Computed values

When HfTaN in Cmmm is calculated with PET-OMAD-S (machine-learned potential), the K_0 is 227 GPa. We ran DFT (PBEsol) on ZnPtSn in F-43m and found that its K_0 is 122 GPa. When ZrMoN in P4/nmm is calculated with DFT (PBEsol), the K_0 is 263 GPa. We ran HSEsol on In3RhGa2 in Immm and found that its K_0 is 78 GPa.